Computed values

[harmonic transition-state theory on r²SCAN+rVV10//rev-vdW-DF2] conversion of adsorbed (CH₃)₃CN and adsorbed oxygen into adsorbed CH₃C(CH₂)(CH₃)N and adsorbed OH on Mo(321) (remark: the same calculation in rev-vdW-DF2 missed its lab check on barriers): lg(kf/s⁻¹) at 200 °C, site-normalised, unit coverages = -1.4, lg(kf/s⁻¹) at 300 °C, site-normalised, unit coverages = 1.0, lg(kf/s⁻¹) at 400 °C, site-normalised, unit coverages = 2.6, log10 kb (s⁻¹ per site, unit coverages) at 300 °C = 1.8
[harmonic transition-state theory on r²SCAN+rVV10//rev-vdW-DF2] the reaction C2H5* → CH3CH* + H* on Ru(0001) (remark: the same calculation in rev-vdW-DF2 missed its lab check on barriers): log10(k1/s⁻¹), forward step, T = 200 °C = 11.7, log10(k1/s⁻¹), forward step, T = 300 °C = 11.9, log10(k1/s⁻¹), forward step, T = 400 °C = 12.1, log10 kb (s⁻¹ per site, unit coverages) at 300 °C = 6.4